Relaxed structures from a DFT study of the reaction O-Ge(OEt)3* + H2O → O-Ge(OH)(OEt)2* + EtOH (co-reactant's ligand exchange; following O-H* + Ge(OEt)4 → O-Ge(OEt)3* + EtOH; the grafted Ge is bonded to one O of the surface) on α-cristobalite SiO2(101) with 4.9 single silanols per nm²

They can include metastable forms, forms that only their symmetry keeps from distorting, and reference structures, such as a clean host or a free molecule. Many lattices were held, and may come from another functional. Learned potentials proposed many of the starting structures, and made any amorphous part.

A slab (6 C, 1 Ge, 32 H, 68 O and 32 Si atoms), relaxed in r2SCAN+rVV10 with the first 40 atoms held:
139
Lattice="12.8567 0 0 -2.0524 12.6918 0 0 0 27.5" pbc="T T F"
H 7.08 2.814 6
H 3.353 5.987 6
H -0.375 9.16 6
H 8.755 12.333 6
H 1.73 0.184 6.474
H 10.859 3.357 6.474
H 7.132 6.53 6.474
H 3.405 9.703 6.474
O 5.86 1.102 7.332
O 2.133 4.275 7.332
O 11.262 7.448 7.332
O 7.535 10.621 7.332
Si 6.589 2.542 7.355
Si 2.862 5.715 7.355
Si -0.866 8.888 7.355
Si 8.264 12.061 7.355
Si 2.254 0.294 7.843
O 9.266 0.518 7.774
Si 11.383 3.467 7.843
O 5.539 3.691 7.774
Si 7.656 6.64 7.843
O 1.812 6.864 7.774
Si 3.929 9.813 7.843
O 10.942 10.037 7.774
O 0 2.816 7.898
O 9.129 5.989 7.898
O 5.402 9.162 7.898
O 1.675 12.335 7.898
Si 5.232 0.017 8.345
O 2.383 1.84 8.29
Si 1.505 3.19 8.345
O 11.512 5.013 8.29
Si 10.634 6.363 8.345
O 7.785 8.186 8.29
Si 6.907 9.536 8.345
O 4.058 11.358 8.29
O 7.806 2.577 8.414
O 4.078 5.75 8.414
O 0.351 8.923 8.414
O 9.48 12.096 8.414
Si 9.109 1.723 8.85
Si 1.643 8.064 8.848
O 10.41 2.678 8.865
Si 5.376 4.892 8.859
O 6.68 5.848 8.866
O 2.956 9.009 8.87
Si 10.78 11.239 8.85
O -0.772 12.191 8.867
O 5.282 0.625 9.84
O 1.562 3.846 9.816
O 10.67 7.015 9.82
O 6.915 10.119 9.853
O 1.355 7.486 10.326
O 10.561 10.677 10.35
O 8.941 1.158 10.353
O 5.192 4.323 10.363
O 0.182 2.089 11.166
O 9.213 5.331 11.197
Si 4.664 0.343 11.303
Si 0.915 3.532 11.252
Si 10.02 6.733 11.261
Si 6.31 9.913 11.334
O 1.856 11.604 11.283
O 5.529 8.501 11.427
O 3.614 1.528 11.638
O -0.154 4.685 11.617
O 9.007 7.932 11.642
O 5.325 11.143 11.669
Si 1.918 7.614 11.834
Si 9.46 1.385 11.87
Si 5.674 4.5 11.902
O 3.389 6.955 11.871
Si -1.729 10.843 11.858
O -0.263 10.201 11.981
O 10.936 0.766 12.091
O 7.162 3.906 12.112
Si 12.491 1.102 12.335
O 9.572 2.949 12.257
O 5.761 6.053 12.337
O 2.073 9.154 12.3
O -1.612 12.397 12.293
O 5.83 0.401 12.425
O 2.074 3.547 12.381
Si 8.702 4.306 12.351
O 11.186 6.711 12.382
Si 4.851 7.391 12.4
O 7.52 9.96 12.418
Si 1.266 10.56 12.383
Si -0.367 5.825 12.748
O 8.436 0.61 12.843
Si 3.382 2.671 12.76
O 4.656 3.664 12.845
O 0.92 6.802 12.821
Si 8.831 9.079 12.765
O 10.112 10.056 12.846
Si 5.128 12.282 12.809
O -0.14 1.851 13.77
O 8.91 5.03 13.802
O 1.406 11.219 13.849
O 4.654 7.932 13.907
H 0.764 1.801 14.12
O 3.011 1.967 14.185
H 9.81 4.984 14.158
O -0.716 5.113 14.172
O 8.572 8.392 14.229
H 3.381 1.089 14.349
H -0.424 4.197 14.272
H 8.632 7.428 14.272
O 4.948 11.611 14.255
H 8.446 12.066 14.296
H 5.333 8.418 14.44
H 1.943 10.67 14.487
H 3.349 9.002 14.655
H 7.128 9.17 15.195
O 2.927 9.62 15.282
C 8.488 11.752 15.346
H 8.694 10.674 15.374
H 1.98 7.057 15.46
O 6.208 9.353 15.468
H 10.544 12.284 15.629
H 5.54 0.507 15.675
H 0.659 8.209 15.699
Ge 5.812 11.064 15.684
O 7.235 12.04 15.987
H 11.451 0.872 16.062
C 9.574 12.487 16.092
C 1.562 7.791 16.153
C 2.567 8.881 16.457
C 5.255 0.33 16.715
H 2.376 12.306 16.725
H 3.477 8.468 16.908
H 4.906 1.274 17.142
H 1.276 7.266 17.069
O 4.789 11.184 17.083
H 9.607 12.16 17.134
H 2.163 9.618 17.155
H 7.27 0.496 17.494
C 4.371 12.49 17.521
H 4.087 12.359 18.569

A slab (6 C, 1 Ge, 32 H, 68 O and 32 Si atoms), relaxed in r2SCAN+rVV10 with the first 40 atoms held:
139
Lattice="12.8567 0 0 -2.0524 12.6918 0 0 0 27.5" pbc="T T F"
H 7.08 2.814 6
H 3.353 5.987 6
H -0.375 9.16 6
H 8.755 12.333 6
H 1.73 0.184 6.474
H 10.859 3.357 6.474
H 7.132 6.53 6.474
H 3.405 9.703 6.474
O 5.86 1.102 7.332
O 2.133 4.275 7.332
O 11.262 7.448 7.332
O 7.535 10.621 7.332
Si 6.589 2.542 7.355
Si 2.862 5.715 7.355
Si -0.866 8.888 7.355
Si 8.264 12.061 7.355
Si 2.254 0.295 7.843
O 9.267 0.518 7.773
Si 11.383 3.467 7.843
O 5.539 3.691 7.773
Si 7.656 6.64 7.843
O 1.812 6.864 7.773
Si 3.929 9.813 7.843
O 10.941 10.037 7.773
O 0 2.816 7.898
O 9.129 5.989 7.898
O 5.402 9.162 7.898
O 1.675 12.335 7.898
Si 5.232 0.017 8.345
O 2.383 1.84 8.29
Si 1.505 3.19 8.345
O 11.512 5.013 8.29
Si 10.634 6.363 8.345
O 7.785 8.186 8.29
Si 6.907 9.536 8.345
O 4.058 11.358 8.29
O 7.806 2.577 8.414
O 4.078 5.75 8.414
O 0.351 8.923 8.414
O 9.481 12.096 8.414
Si 9.103 1.721 8.844
Si 5.381 4.892 8.843
Si 10.773 11.238 8.85
O 10.409 2.672 8.866
O 6.679 5.853 8.865
Si 1.651 8.066 8.862
O 2.955 9.021 8.866
O -0.771 12.183 8.869
O 5.244 0.62 9.844
O 1.571 3.799 9.84
O 10.693 7.016 9.816
O 6.918 10.174 9.83
O 8.869 1.153 10.334
O 5.22 4.272 10.324
O 10.492 10.671 10.335
O 1.478 7.517 10.377
O 0.171 2.087 11.247
O 9.277 5.295 11.181
Si 4.632 0.383 11.317
Si 0.937 3.51 11.296
Si 10.042 6.721 11.255
O 5.474 8.536 11.277
Si 6.29 9.933 11.293
O 1.817 11.649 11.356
O -0.103 4.706 11.623
O 8.996 7.895 11.613
O 3.625 1.594 11.674
O 5.302 11.149 11.677
Si 9.458 1.339 11.828
Si 5.741 4.516 11.834
Si 11.056 10.813 11.843
O 10.912 0.666 11.927
Si 1.952 7.678 11.923
O -0.326 10.165 11.88
O 7.214 3.9 12.088
O 3.435 7.076 12.146
O 9.613 2.898 12.232
O 5.852 6.09 12.152
Si 8.765 4.267 12.329
O -1.655 12.353 12.312
O 5.826 0.446 12.412
Si 12.425 1.056 12.353
O 2.084 3.539 12.443
O 11.202 6.715 12.382
Si 4.99 7.437 12.37
O 2.024 9.227 12.394
O 7.479 9.914 12.391
Si 1.146 10.59 12.391
O 8.438 0.601 12.84
Si 3.448 2.745 12.804
O 4.708 3.763 12.816
Si -0.346 5.836 12.755
Si 8.779 9.026 12.751
O 10.069 9.997 12.84
Si 5.109 12.305 12.788
O 0.923 6.836 12.853
O 12.507 1.753 13.805
O 8.987 4.967 13.79
O 5.232 7.994 13.878
O 1.018 11.257 13.858
H 9.9 4.935 14.117
H 6.157 8.104 14.143
O -0.713 5.108 14.168
O 8.426 8.298 14.169
O 4.93 11.637 14.249
O 3.302 2.121 14.293
H -0.404 4.197 14.275
H 8.742 7.391 14.273
H 6.873 2.646 14.404
H 0.209 1.245 14.469
H 1.643 11.054 14.596
H 4.064 1.619 14.664
H -0.419 12.371 14.847
H 2.043 1.11 15.114
H 1.247 8.739 15.135
H 3.713 9.155 15.218
O 1.337 0.469 15.327
C 7.155 2.461 15.444
H 7.94 1.697 15.459
O 5.284 0.892 15.656
Ge 4.044 12.02 15.712
H 7.581 3.382 15.848
H 6.167 9.756 15.777
O 2.707 10.879 15.855
C 3.064 9.476 16.039
H 6.911 12.13 15.979
C 1.795 8.663 16.077
H 2.044 7.61 16.231
C 5.953 2.037 16.252
H 5.193 2.823 16.268
H 7.758 9.859 16.532
C 6.7 10.1 16.668
C 6.522 11.588 16.848
H 1.144 8.991 16.89
H 3.617 9.389 16.98
O 5.136 11.938 17.069
H 6.223 1.794 17.284
H 6.325 9.554 17.537
H 7.048 11.948 17.736

A slab (6 C, 1 Ge, 32 H, 68 O and 32 Si atoms), relaxed in r2SCAN+rVV10 with the first 40 atoms held:
139
Lattice="12.8567 0 0 -2.0524 12.6918 0 0 0 27.5" pbc="T T F"
H 7.08 2.814 6
H 3.353 5.987 6
H -0.375 9.16 6
H 8.755 12.333 6
H 1.73 0.184 6.474
H 10.859 3.357 6.474
H 7.132 6.53 6.474
H 3.405 9.703 6.474
O 5.86 1.102 7.332
O 2.133 4.275 7.332
O 11.262 7.448 7.332
O 7.535 10.621 7.332
Si 6.589 2.542 7.355
Si 2.862 5.715 7.355
Si -0.866 8.888 7.355
Si 8.264 12.061 7.355
Si 2.254 0.295 7.843
O 9.267 0.518 7.773
Si 11.383 3.467 7.843
O 5.539 3.691 7.773
Si 7.656 6.64 7.843
O 1.812 6.864 7.773
Si 3.929 9.813 7.843
O 10.941 10.037 7.773
O 0 2.816 7.898
O 9.129 5.989 7.898
O 5.402 9.162 7.898
O 1.675 12.335 7.898
Si 5.232 0.017 8.345
O 2.383 1.84 8.29
Si 1.505 3.19 8.345
O 11.512 5.013 8.29
Si 10.634 6.363 8.345
O 7.785 8.186 8.29
Si 6.907 9.536 8.345
O 4.058 11.358 8.29
O 7.806 2.577 8.414
O 4.078 5.75 8.414
O 0.351 8.923 8.414
O 9.481 12.096 8.414
Si 9.1 1.719 8.843
Si 5.382 4.892 8.844
O 10.41 2.668 8.868
O 6.68 5.852 8.866
Si 1.653 8.068 8.857
O 2.956 9.022 8.865
Si 10.775 11.236 8.853
O -0.775 12.189 8.867
O 5.254 0.659 9.826
O 10.698 7.016 9.818
O 6.925 10.178 9.827
O 1.523 3.781 9.851
O 8.842 1.14 10.324
O 5.222 4.277 10.33
O 10.534 10.652 10.338
O 1.493 7.511 10.369
O 9.326 5.277 11.196
Si 4.636 0.393 11.291
Si 0.938 3.553 11.338
Si 10.058 6.72 11.261
O 5.521 8.512 11.273
Si 6.31 9.924 11.294
O 1.807 11.668 11.258
O 0.193 2.125 11.428
O 8.992 7.879 11.615
O 3.628 1.597 11.678
O -0.077 4.761 11.683
O 5.299 11.118 11.685
Si 9.457 1.302 11.809
Si 5.774 4.505 11.833
O 10.906 0.608 11.851
Si 1.992 7.707 11.901
O -0.283 10.171 11.927
Si 11.093 10.804 11.851
O 7.249 3.891 12.064
O 3.464 7.078 12.13
O 9.633 2.858 12.215
O 5.874 6.073 12.174
Si 8.803 4.235 12.325
O 2.095 9.263 12.334
O -1.648 12.349 12.299
O 5.832 0.438 12.382
Si 12.376 1.009 12.401
O 2.145 3.624 12.423
O 11.211 6.75 12.394
Si 5.018 7.428 12.37
O 7.503 9.921 12.386
Si 1.21 10.624 12.354
Si 8.797 9.023 12.746
O 8.443 0.568 12.834
Si 3.467 2.765 12.782
O 4.763 3.731 12.828
Si -0.317 5.916 12.797
O 10.099 9.975 12.833
Si 5.1 12.288 12.78
O 0.955 6.914 12.857
O 9.019 4.91 13.798
O 1.236 11.372 13.778
O 12.194 1.523 13.913
O 5.252 7.993 13.877
H 9.93 4.877 14.131
H 6.177 8.104 14.142
O -0.663 5.275 14.247
O 8.434 8.306 14.17
O 4.889 11.636 14.245
O 3.2 2.179 14.278
H 6.714 2.605 14.309
H 8.781 7.414 14.295
H -0.034 2.102 14.383
H -0.038 4.633 14.632
H 1.669 11.016 14.581
H 3.829 1.536 14.673
H 1.834 2.884 15.047
H 1.41 8.644 15.07
C 7.012 2.45 15.348
O 0.949 3.229 15.318
H 3.841 9.165 15.293
H 7.813 1.704 15.371
O 5.169 0.851 15.639
H 7.425 3.39 15.725
H 6.365 9.978 15.661
Ge 3.997 12.011 15.704
O 2.72 10.819 15.928
H 6.859 12.403 15.94
C 1.912 8.561 16.038
C 3.141 9.435 16.09
C 5.83 2.025 16.183
H 5.058 2.8 16.185
H 2.201 7.515 16.169
H 0.863 3.036 16.256
H 7.931 10.211 16.433
C 6.855 10.343 16.567
H 1.204 8.832 16.824
C 6.529 11.8 16.795
O 5.122 12.007 17.042
H 3.652 9.344 17.055
H 6.119 1.82 17.219
H 6.532 9.734 17.416
H 7.031 12.181 17.689

A slab (6 C, 1 Ge, 32 H, 68 O and 32 Si atoms), relaxed in r2SCAN+rVV10 with the first 40 atoms held:
139
Lattice="12.8567 0 0 -2.0524 12.6918 0 0 0 27.5" pbc="T T F"
H 7.08 2.814 6
H 3.353 5.987 6
H -0.375 9.16 6
H 8.755 12.333 6
H 1.73 0.184 6.474
H 10.859 3.357 6.474
H 7.132 6.53 6.474
H 3.405 9.703 6.474
O 5.86 1.102 7.332
O 2.133 4.275 7.332
O 11.262 7.448 7.332
O 7.535 10.621 7.332
Si 6.589 2.542 7.355
Si 2.862 5.715 7.355
Si -0.866 8.888 7.355
Si 8.264 12.061 7.355
Si 2.254 0.295 7.843
O 9.267 0.518 7.773
Si 11.383 3.467 7.843
O 5.539 3.691 7.773
Si 7.656 6.64 7.843
O 1.812 6.864 7.773
Si 3.929 9.813 7.843
O 10.941 10.037 7.773
O 0 2.816 7.898
O 9.129 5.989 7.898
O 5.402 9.162 7.898
O 1.675 12.335 7.898
Si 5.232 0.017 8.345
O 2.383 1.84 8.29
Si 1.505 3.19 8.345
O 11.512 5.013 8.29
Si 10.634 6.363 8.345
O 7.785 8.186 8.29
Si 6.907 9.536 8.345
O 4.058 11.358 8.29
O 7.806 2.577 8.414
O 4.078 5.75 8.414
O 0.351 8.923 8.414
O 9.481 12.096 8.414
Si 9.103 1.721 8.844
Si 5.381 4.893 8.844
Si 10.773 11.238 8.85
O 10.41 2.672 8.867
O 6.68 5.852 8.865
Si 1.651 8.065 8.861
O 2.954 9.021 8.866
O -0.771 12.184 8.87
O 5.241 0.618 9.845
O 1.57 3.796 9.843
O 10.695 7.021 9.814
O 6.921 10.174 9.83
O 8.868 1.155 10.335
O 5.221 4.282 10.329
O 10.493 10.67 10.334
O 1.475 7.504 10.371
O 9.287 5.292 11.174
Si 4.632 0.389 11.32
O 0.178 2.088 11.264
Si 0.942 3.511 11.301
Si 10.044 6.722 11.251
O 5.475 8.535 11.275
Si 6.291 9.931 11.293
O 1.81 11.661 11.373
O -0.099 4.707 11.628
O 8.994 7.892 11.611
O 3.632 1.606 11.675
O 5.304 11.148 11.675
Si 9.46 1.339 11.827
Si 5.746 4.526 11.839
Si 11.058 10.809 11.841
O 10.915 0.666 11.923
Si 1.954 7.673 11.914
O -0.324 10.16 11.878
O 7.219 3.909 12.087
O 3.436 7.067 12.137
O 9.614 2.897 12.237
O 5.857 6.098 12.167
Si 8.771 4.271 12.325
O -1.652 12.349 12.312
O 5.832 0.452 12.409
Si 12.425 1.051 12.361
O 2.09 3.546 12.449
O 11.204 6.721 12.378
Si 4.986 7.443 12.372
O 2.035 9.226 12.362
O 7.479 9.91 12.392
Si 1.148 10.58 12.391
O 8.444 0.596 12.84
Si 3.456 2.754 12.808
O 4.716 3.771 12.822
Si -0.344 5.842 12.754
Si 8.78 9.023 12.751
O 10.07 9.995 12.838
Si 5.111 12.306 12.784
O 0.925 6.842 12.853
O 12.496 1.729 13.822
O 8.998 4.981 13.781
O 5.206 8.013 13.878
O 1.016 11.215 13.872
H 9.914 4.954 14.103
H 6.126 8.141 14.149
O -0.719 5.122 14.17
O 8.438 8.293 14.17
O 4.925 11.635 14.245
O 3.315 2.126 14.298
H -0.399 4.217 14.291
H 8.725 7.374 14.254
H 7 2.643 14.374
H 0.211 1.223 14.475
H 1.652 11.018 14.6
H 4.092 1.652 14.674
H -0.385 12.357 14.828
H 2.998 8.429 14.968
H 2.061 1.1 15.104
O 1.364 0.449 15.315
C 7.267 2.473 15.419
H 8.039 1.697 15.458
H 1.313 8.712 15.471
O 5.36 0.947 15.631
Ge 4.072 12.05 15.715
H 7.7 3.396 15.812
C 2.337 8.566 15.825
H 6.037 9.695 15.843
O 2.706 10.957 15.888
H 6.941 12.032 15.931
C 6.047 2.084 16.217
H 5.304 2.886 16.213
H 2.358 7.651 16.423
H 7.666 9.732 16.519
C 2.791 9.733 16.665
C 6.632 10.039 16.695
C 6.54 11.541 16.825
H 3.818 9.593 17.016
O 5.179 11.971 17.061
H 6.299 1.851 17.256
H 2.15 9.874 17.541
H 6.269 9.548 17.601
H 7.103 11.9 17.691

A slab (6 C, 1 Ge, 32 H, 68 O and 32 Si atoms), relaxed in r2SCAN+rVV10 with the first 40 atoms held:
139
Lattice="12.8567 0 0 -2.0524 12.6918 0 0 0 27.5" pbc="T T F"
H 7.08 2.814 6
H 3.353 5.987 6
H -0.375 9.16 6
H 8.755 12.333 6
H 1.73 0.184 6.474
H 10.859 3.357 6.474
H 7.132 6.53 6.474
H 3.405 9.703 6.474
O 5.86 1.102 7.332
O 2.133 4.275 7.332
O 11.262 7.448 7.332
O 7.535 10.621 7.332
Si 6.589 2.542 7.355
Si 2.862 5.715 7.355
Si -0.866 8.888 7.355
Si 8.264 12.061 7.355
Si 2.254 0.294 7.843
O 9.266 0.518 7.774
Si 11.383 3.467 7.843
O 5.539 3.691 7.774
Si 7.656 6.64 7.843
O 1.812 6.864 7.774
Si 3.929 9.813 7.843
O 10.942 10.037 7.774
O 0 2.816 7.898
O 9.129 5.989 7.898
O 5.402 9.162 7.898
O 1.675 12.335 7.898
Si 5.232 0.017 8.345
O 2.383 1.84 8.29
Si 1.505 3.19 8.345
O 11.512 5.013 8.29
Si 10.634 6.363 8.345
O 7.785 8.186 8.29
Si 6.907 9.536 8.345
O 4.058 11.358 8.29
O 7.806 2.577 8.414
O 4.078 5.75 8.414
O 0.351 8.923 8.414
O 9.48 12.096 8.414
Si 9.103 1.721 8.844
Si 5.381 4.893 8.843
O 10.41 2.671 8.867
O 6.679 5.853 8.865
Si 1.651 8.066 8.862
O 2.955 9.021 8.867
Si 10.773 11.238 8.851
O -0.772 12.184 8.87
O 5.242 0.62 9.844
O 1.568 3.797 9.842
O 10.694 7.019 9.815
O 6.921 10.175 9.829
O 8.868 1.152 10.334
O 5.22 4.275 10.324
O 10.499 10.669 10.336
O 1.477 7.517 10.377
O 9.279 5.302 11.184
Si 4.629 0.39 11.318
O 0.166 2.097 11.267
Si 0.936 3.517 11.301
Si 10.042 6.729 11.254
O 5.473 8.543 11.279
Si 6.29 9.939 11.293
O 1.812 11.658 11.365
O -0.099 4.718 11.625
O 8.996 7.904 11.608
O 3.626 1.604 11.672
O 5.305 11.159 11.67
Si 9.459 1.343 11.826
Si 5.744 4.522 11.834
Si 11.059 10.814 11.845
O 10.911 0.665 11.927
Si 1.955 7.681 11.921
O -0.323 10.166 11.895
O 7.216 3.905 12.087
O 3.436 7.076 12.144
O 9.617 2.902 12.224
O 5.855 6.096 12.151
Si 8.767 4.27 12.329
O -1.651 12.356 12.309
O 5.826 0.454 12.41
Si 12.421 1.054 12.363
O 2.085 3.549 12.447
O 11.202 6.728 12.382
Si 4.99 7.442 12.37
O 2.033 9.231 12.388
O 7.477 9.92 12.392
Si 1.151 10.591 12.398
Si 8.778 9.032 12.75
O 8.437 0.611 12.842
Si 3.45 2.754 12.805
O 4.71 3.772 12.817
Si -0.346 5.849 12.755
O 10.068 10.003 12.842
Si 5.11 12.314 12.783
O 0.924 6.847 12.856
O 12.491 1.728 13.826
O 8.99 4.963 13.792
O 5.228 7.998 13.879
O 1.034 11.247 13.872
H 9.904 4.933 14.118
H 6.152 8.112 14.145
O -0.718 5.125 14.17
O 8.424 8.3 14.166
O 4.932 11.642 14.242
O 3.305 2.126 14.293
H -0.391 4.223 14.294
H 8.747 7.397 14.274
H 6.8 2.756 14.428
H 0.205 1.22 14.479
H 1.664 11.039 14.605
H 4.069 1.625 14.662
H -0.39 12.361 14.843
H 2.046 1.106 15.117
H 1.336 8.689 15.147
O 1.351 0.453 15.325
H 3.779 9.161 15.291
H 7.913 1.782 15.408
C 7.113 2.53 15.45
O 5.292 0.903 15.649
H 6.336 9.89 15.717
Ge 4.062 12.035 15.711
H 7.532 3.441 15.886
O 2.737 10.884 15.874
H 6.919 12.304 15.944
C 1.847 8.662 16.113
C 3.107 9.489 16.091
C 5.942 2.046 16.268
H 5.16 2.808 16.328
H 2.098 7.62 16.326
H 7.918 10.08 16.471
C 6.849 10.255 16.611
C 6.576 11.726 16.811
H 1.161 9.021 16.884
H 3.639 9.426 17.047
O 5.172 11.978 17.055
H 6.242 1.777 17.286
H 6.51 9.678 17.475
H 7.089 12.11 17.698

A slab (6 C, 1 Ge, 30 H, 67 O and 32 Si atoms), relaxed in r2SCAN+rVV10 with the first 40 atoms held:
136
Lattice="12.8567 0 0 -2.0524 12.6918 0 0 0 27.5" pbc="T T F"
H 7.08 2.814 6
H 3.353 5.987 6
H -0.375 9.16 6
H 8.755 12.333 6
H 1.73 0.184 6.474
H 10.859 3.357 6.474
H 7.132 6.53 6.474
H 3.405 9.703 6.474
O 5.86 1.102 7.332
O 2.133 4.275 7.332
O 11.262 7.448 7.332
O 7.535 10.621 7.332
Si 6.589 2.542 7.355
Si 2.862 5.715 7.355
Si -0.866 8.888 7.355
Si 8.264 12.061 7.355
Si 2.254 0.294 7.843
O 9.266 0.518 7.774
Si 11.383 3.467 7.843
O 5.539 3.691 7.774
Si 7.656 6.64 7.843
O 1.812 6.864 7.774
Si 3.929 9.813 7.843
O 10.942 10.037 7.774
O 0 2.816 7.898
O 9.129 5.989 7.898
O 5.402 9.162 7.898
O 1.675 12.335 7.898
Si 5.232 0.017 8.345
O 2.383 1.84 8.29
Si 1.505 3.19 8.345
O 11.512 5.013 8.29
Si 10.634 6.363 8.345
O 7.785 8.186 8.29
Si 6.907 9.536 8.345
O 4.058 11.358 8.29
O 7.806 2.577 8.414
O 4.078 5.75 8.414
O 0.351 8.923 8.414
O 9.48 12.096 8.414
Si 9.11 1.722 8.847
Si 1.645 8.065 8.849
Si 10.777 11.238 8.847
O 10.409 2.679 8.865
Si 5.378 4.894 8.857
O 6.682 5.848 8.866
O 2.955 9.014 8.87
O -0.772 12.189 8.868
O 5.265 0.637 9.836
O 1.563 3.827 9.827
O 10.653 7.009 9.825
O 6.941 10.127 9.844
O 8.948 1.143 10.346
O 1.387 7.491 10.336
O 10.534 10.666 10.335
O 5.191 4.343 10.367
O 0.147 2.116 11.212
O 9.214 5.348 11.249
Si 4.632 0.362 11.292
Si 0.914 3.541 11.271
Si 10.012 6.757 11.281
Si 6.315 9.909 11.314
O 1.819 11.626 11.267
O 5.487 8.517 11.358
O 3.604 1.555 11.649
O -0.126 4.724 11.62
O 5.327 11.156 11.602
O 9.004 7.957 11.66
Si -1.752 10.84 11.838
Si 9.466 1.375 11.862
Si 5.682 4.523 11.903
O 3.398 6.988 11.95
Si 1.927 7.638 11.851
O -0.29 10.169 11.928
O 10.929 0.742 12.108
O 7.158 3.903 12.111
O 9.575 2.941 12.233
O -1.59 12.398 12.24
O 5.777 6.076 12.35
O 2.078 9.187 12.302
Si 1.22 10.564 12.342
O 5.808 0.401 12.407
Si 12.485 1.083 12.353
O 2.062 3.541 12.414
Si 8.701 4.294 12.371
O 11.194 6.734 12.384
Si 4.888 7.426 12.402
O 7.488 9.931 12.423
Si 5.119 12.285 12.737
O 8.413 0.621 12.825
Si 3.39 2.691 12.785
O 4.658 3.695 12.846
Si -0.361 5.856 12.754
O 0.919 6.844 12.841
Si 8.824 9.095 12.807
O 10.089 10.1 12.848
O -0.149 1.766 13.82
O 1.291 11.229 13.814
O 8.863 4.938 13.856
O 4.943 7.988 13.924
H 0.751 1.696 14.173
O 3.079 2.01 14.229
O -0.7 5.142 14.18
H 9.769 5.063 14.172
H 4.396 8.75 14.163
O 5.002 11.531 14.156
H -0.403 4.229 14.286
O 8.709 8.449 14.287
H 8.186 7.646 14.376
H 3.605 1.245 14.513
H 6.34 2.302 14.51
H 1.85 10.755 14.465
H 7.333 11.987 15.265
H 7.614 1.479 15.439
C 6.731 2.122 15.515
H 2.438 7.6 15.527
H 0.971 8.596 15.495
O 3.134 10.142 15.47
Ge 4.132 11.602 15.659
O 5.119 0.292 15.845
H 7.061 3.082 15.924
C 1.806 8.267 16.119
H 6.251 9.879 16.076
H 8.482 10.958 16.125
C 7.581 11.567 16.243
C 5.676 1.511 16.408
H 4.817 2.179 16.513
C 2.601 9.446 16.624
C 6.455 10.708 16.766
H 7.799 12.384 16.935
H 1.4 7.699 16.959
O 5.249 11.488 16.994
H 1.972 10.133 17.202
H 3.435 9.125 17.258
H 6.074 1.297 17.405
H 6.704 10.279 17.74

A slab (6 C, 1 Ge, 30 H, 67 O and 32 Si atoms), relaxed in r2SCAN+rVV10 with the first 40 atoms held:
136
Lattice="12.8567 0 0 -2.0524 12.6918 0 0 0 27.5" pbc="T T F"
H 7.08 2.814 6
H 3.353 5.987 6
H -0.375 9.16 6
H 8.755 12.333 6
H 1.73 0.184 6.474
H 10.859 3.357 6.474
H 7.132 6.53 6.474
H 3.405 9.703 6.474
O 5.86 1.102 7.332
O 2.133 4.275 7.332
O 11.262 7.448 7.332
O 7.535 10.621 7.332
Si 6.589 2.542 7.355
Si 2.862 5.715 7.355
Si -0.866 8.888 7.355
Si 8.264 12.061 7.355
Si 2.254 0.294 7.843
O 9.266 0.518 7.774
Si 11.383 3.467 7.843
O 5.539 3.691 7.774
Si 7.656 6.64 7.843
O 1.812 6.864 7.774
Si 3.929 9.813 7.843
O 10.942 10.037 7.774
O 0 2.816 7.898
O 9.129 5.989 7.898
O 5.402 9.162 7.898
O 1.675 12.335 7.898
Si 5.232 0.017 8.345
O 2.383 1.84 8.29
Si 1.505 3.19 8.345
O 11.512 5.013 8.29
Si 10.634 6.363 8.345
O 7.785 8.186 8.29
Si 6.907 9.536 8.345
O 4.058 11.358 8.29
O 7.806 2.577 8.414
O 4.078 5.75 8.414
O 0.351 8.923 8.414
O 9.48 12.096 8.414
Si 5.378 4.89 8.848
Si 10.774 11.237 8.849
Si 9.109 1.721 8.851
O 10.409 2.678 8.866
O 6.679 5.849 8.867
Si 1.652 8.067 8.859
O 2.956 9.021 8.866
O -0.774 12.187 8.869
O 5.244 0.649 9.829
O 1.541 3.831 9.825
O 10.68 7.013 9.819
O 6.906 10.173 9.831
O 5.194 4.275 10.331
O 10.508 10.656 10.331
O 8.943 1.15 10.355
O 1.476 7.515 10.371
O 0.132 2.132 11.243
O 9.216 5.337 11.201
Si 4.598 0.405 11.288
Si 0.892 3.563 11.272
Si 10.005 6.751 11.253
O 5.474 8.541 11.301
Si 6.275 9.948 11.298
O 1.784 11.669 11.277
O 3.582 1.611 11.635
O -0.147 4.756 11.609
O 8.979 7.948 11.592
O 5.282 11.165 11.67
Si 11.069 10.822 11.839
Si 9.449 1.374 11.878
Si 5.688 4.505 11.854
Si 1.943 7.703 11.914
O -0.318 10.172 11.919
O 10.912 0.75 12.135
O 7.166 3.902 12.107
O 9.57 2.942 12.249
O 5.806 6.078 12.177
O 3.416 7.089 12.162
O -1.64 12.379 12.244
Si 8.708 4.302 12.346
O 5.787 0.464 12.386
Si 12.472 1.083 12.375
O 2.049 3.601 12.401
O 11.156 6.75 12.39
Si 4.972 7.444 12.388
O 2.039 9.256 12.359
O 7.466 9.956 12.394
Si 1.171 10.627 12.366
Si -0.377 5.888 12.746
Si 8.768 9.068 12.745
O 8.392 0.625 12.842
Si 3.371 2.743 12.781
O 4.656 3.735 12.832
O 0.892 6.885 12.841
O 10.059 10.039 12.839
Si 5.064 12.324 12.778
O -0.137 1.748 13.844
O 8.923 5.002 13.809
O 1.16 11.364 13.794
O 5.221 7.998 13.895
H 9.835 4.97 14.137
H 0.77 1.68 14.181
O 3.038 2.093 14.224
O -0.732 5.173 14.17
H 6.147 8.121 14.153
O 8.419 8.329 14.158
O 4.86 11.656 14.236
H 6.626 2.627 14.337
H -0.346 4.302 14.327
H 8.736 7.423 14.26
H 3.674 1.467 14.625
H 1.626 11.025 14.589
H 1.319 8.631 15.133
H 3.762 9.129 15.263
H 7.706 1.744 15.436
C 6.892 2.475 15.386
O 5.086 0.829 15.613
H 6.241 9.927 15.732
Ge 3.949 12.018 15.692
H 7.273 3.421 15.78
O 2.683 10.808 15.896
H 6.818 12.345 15.937
H 4.896 2.773 16.149
C 1.85 8.569 16.086
C 3.092 9.424 16.075
C 5.69 2.022 16.178
H 2.124 7.523 16.246
H 7.818 10.133 16.493
C 6.746 10.305 16.625
C 6.466 11.778 16.807
H 1.172 8.878 16.886
H 3.634 9.347 17.025
O 5.064 12.033 17.037
H 5.948 1.83 17.224
H 6.405 9.734 17.492
H 6.973 12.17 17.693
